Simulation summary

Si-N bond breaking by HF(aq) in SiCN modeled as a SiF₃-N(CH₃)SiH₃ cluster (associative attack at 1 molar etchant, with 3 more water molecules included explicitly) was studied in ωB97M-V/C-PCM//B3LYP-D4 (remark: this method missed its lab check; ωB97M-V's Si-N barriers are far below those from measured etch rates), where its Gibbs free energy barrier at 25 °C (largest rise from the reactants or any preceding minimum) equals 57.0 kJ mol⁻¹ and its log10 of the per-bond transition state theory rate in s⁻¹ at 25 °C in 1 M etchant equals 2.8.
Within harmonic transition-state theory on r2SCAN+rVV10//rev-vdW-DF2, the elementary step CH₃OH* → CH₃O* + H* over Mo(321) in the presence of 1.2 adsorbed PhEt molecules per nm² (1.67 nm² cell, PhEt: ethylbenzene) (remark: the same calculation in rev-vdW-DF2 missed its lab check on clean surfaces' barriers; any barrier to entering the layer is left out) is found to have a log10 of the reactive sticking coefficient at 300 °C, neglecting site blocking by the layer of 0.0.
gaseous Co(SiH3)(CO)3⁻ (doublet, rearranged, anion of: tricarbonyl(silyl)cobalt) was studied in ωB97X-D3(BJ), where its cobalt–silicon distance equals 2.269 Å and its d_min(Co–C) equals 1.766 Å.
Within LC-ωPBE-D3(BJ)/SMD//B3LYP-D4, HF-assisted H₂O₂ oxidation of the Si–H bond in Si(SiH₃)F₂-H in water (Si cluster model) (3 additional explicit water molecules, 1 M preassociated etchant, stepwise oxidation) (remark: this method missed its lab check) is found to have a Gibbs free energy barrier at 25 °C (largest rise from the reactants or any preceding minimum) of 95.9 kJ mol⁻¹ and a lg(k/s⁻¹) per bond from Eyring theory at 25 °C and c(preassociated etchant) = 1 mol/L of -4.0.
An O atom (bonded to H and C, and to Si of the surface) of intact adsorbed EtOH on non-passivated (112̄0) surface of 4H-SiC (adsorbed at a surface density of 0.93 × 10¹⁴ per cm²) was studied in r2SCAN on r2SCAN+rVV10 geometries (remark: at best metastable, as a reacted form is lower), where its Bader charge on O in the ground state equals -1.36 e, its O Bader charge (core-hole state, incl. hole charge) equals -0.85 e and its number of electrons gained by the adsorbate on core-hole formation from Bader analysis, which overestimates the charge transfer equals 0.26.
the formation of AlF₂ and GeH₃F from AlF₃ and GeH₃ via gas-phase abstraction was studied in PBE0-D3(BJ)//ωB97X-D3(BJ), where its ΔH of reaction at 298 K equals 105.0 kJ mol⁻¹.
a vacuum-separated HfO₂ (001) slab containing 6 cation layers and constructed from the monoclinic structure (space group P21/c) ((2×1) slab cell, clean, 2 Dy-for-Hf substitution and 1 V_O per 53 Å² surface unit cell, dopants in the surface cation plane) was studied in PBEsol on r2SCAN+rVV10 geometries (remark: the same calculation in r2SCAN+rVV10 missed its lab check), where its ΔE_seg(Dy) relative to the middle of the film, < 0 if favorable equals -1.042 eV per Dy.
a single hafnium adatom at an A-type step, with its square microfacet, on Os(0001) was studied in transition-state theory on PBEsol with r2SCAN+rVV10's prefactor (remark: the same calculation in r2SCAN+rVV10 missed its lab check on barriers; the prefactor is assumed, and may be tenfold off), where its exchange rate per path for step descent at 25 °C equals 8.2e-06 s⁻¹, its exchange rate per path for step descent at 100 °C equals 0.026 s⁻¹, its exchange rate per path for step descent at 250 °C equals 240 s⁻¹ and its exchange rate per path for step descent at 400 °C equals 39000 s⁻¹.
the aqueous reaction SiF₃-N(SiH₃)₂ + OH⁻ (Si–N scission, SiN_x cluster model) (no further explicit waters, etchant at 1 mol/L, associative path) was studied in LC-ωPBE-D3(BJ)/SMD//B3LYP-D4 (remark: this method missed its lab check; no saddle was found, so a constrained structure stands in for it; with so few waters the separated reactants lie too high, so the etchant seems too reactive), where its Gibbs free energy of the first transition state (Si-O bond formation) relative to the separated reactants at 25 °C equals 28.4 kJ mol⁻¹.
Within rev-vdW-DF2, the reaction Ti(N(CH3)2)3(Cp)* → Ti(N(CH3)2)3* + (Cp)* on Si-terminated C54-TiSi2(111) precovered with 17.6 Ti per nm² (lateral cell area: 1.82 nm²) (remark: this method missed its lab check on clean surfaces' barriers; the program warned about an electronic state) is found to have a saddle-point energy with respect to the gaseous reactant of -3.56 eV.
Within rev-vdW-DF2, the band of the antisymmetric N-C stretch of CH3 bonded to N (mixed with the rock of CH3 bonded to N; one mode per cell) at the reacting site after the step SiMe3(NMe2) → SiMe3* + NMe2* on half a monolayer of O in threefold-hollow sites on W(110), 2×1 (A_cell = 1.1 nm²) (remark: such values missed their lab check in r2SCAN+rVV10; the product may have lower forms) is found to have a vibrational frequency in the harmonic approximation of 997 cm^-1.
Within PBEsol ΔSCF on r2SCAN+rVV10 geometries, a Si atom (in SiH3; bonded to 3 H, and to O of the surface) of reacted SiH4 (split into SiH3 (on O) and H (on Ga)) on bare β-Ga2O3(010) (coverage 0.73 per nm²) (remark: its lab check passed, but had no case like this; the surface is metastable, as it has a lower form; other products may be lower) is found to have a Si 2p3/2 binding energy (referenced to the vacuum level of the adsorbate-free surface, calibrated to one measured line) of 107.00 eV.
Sc in place of one Si atom in the top plane of the Si-terminated tetragonal WSi2(112) surface was studied in rev-vdW-DF2, where its Sc height above the topmost atoms of the clean surface equals 0.34 Å, its Sc displacement from the ideal lattice site equals 0.36 Å, its Sc–W nearest-neighbour distance equals 2.72 Å, its Sc–Si nearest-neighbour distance equals 2.76 Å, its Bader net atomic charge Q(Sc) equals 1.30 e and its largest shift in a host atom's position equals 0.22 Å.
Ru(acac)3 adsorbed on Si0.5Ge0.5(100)-(2×1), with one H on each dimer atom (molecular adsorbate, areal density 0.41 nm⁻²) was studied in RPBE-D3//r2SCAN+rVV10 (remark: not checked against measurements; one random arrangement of the alloy), where its energy of adsorption, negative when adsorption is favorable equals -0.65 eV.
A complex of a C substitutional on P and P on the In site in cubic InP (F4̄3m, no. 216) (charge -1, C3v symmetry, local vibrational mode: the 5th highest of 6, in a phonon gap) was studied in r²SCAN (remark: its lab check passed, but had no case like this), where its vibrational frequency in the harmonic approximation equals 215 cm^-1 and its harmonic frequency with ¹³C substituted for ¹²C at the defect C atom equals 214 cm^-1.
A complex of a Ga substitutional on Ge and a Si substitutional on Ge in rutile GeO₂ (charge +1, spin 1, about Cs symmetry, nucleus: Ga with 6 O at 1.87 to 2.10 Å, part of the defect, 2.1 Å from the atom with the most spin) was studied in PBEsol on HSE06 geometries (remark: not a gapped ground state in this method), where its ⁶⁹Ga quadrupolar coupling constant CQ equals 20.6 MHz and its net spin within the atom's Voronoi cell equals -0.007 electrons.